First-principles data

According to r²SCAN, neutral tellurium on the mercury site in tetragonal Cd2HgTe3 (space group P-4m2) (cell size N_atoms = 24) has a mean radial displacement of the defect's first coordination shell (positive outward) of 0.132 angstrom and a largest host-atom relaxation distance of 0.638 angstrom.